## Cs2NaBr3 [P-3m1]
GGA-PBEsol results
B0: 14 GPa

## Zn2TiSnO6 [C2/m]
MACE-MPA-0 (machine-learned potential) results
B0: 123 GPa